First-principles data

compound & space group & functional & E$_{form}$ [eV per atom] & expt. \\
\hline
α-PbO2-type SnO2 & Pbcn & GGA-PBE & -1.62 & SnO2 (tetragonal, P42/mnm): formation enthalpy = -580.7 kJ/mol (298 K) \\